PBEsol run on α-cristobalite SiO2(101) surface with 2.4 trimethylsiloxy and 2.4 OH groups per nm², band of the bend of OH bonded to Si (mixed with the Si-O stretch of OH bonded to Si; motion of the slab's own bonds; one mode per cell) at the reacting site before the step O-H* + SiMe3(NMe2) → O-SiMe3* + HNMe2, 1.6 nm² surface cell (remark: not checked against measurements; one of several forms of this termination; less sure, as it couples to atoms that were held) finished: surface-normal component of the infrared intensity per cell = 85 km/mol